DFT results

Crystal & Space group & Theory & Calculated band gap [eV] \\
\hline
MnCr₂Te₄ & Fdd2 & HSE & 0.0 \\
Sr₄Fe₃WO₁₂ & P4/mmm & HSE & 1.0 \\